Computed values

formula & space group & theory & energy of mixing ΔE_mix (reference states: In₂O₃ and Al₂O₃, both in space group Pbcn) [meV per atom] \\
\hline
triclinic In₃Al₅O₁₂ & P1 & DFT (PBE) & 29.80 \\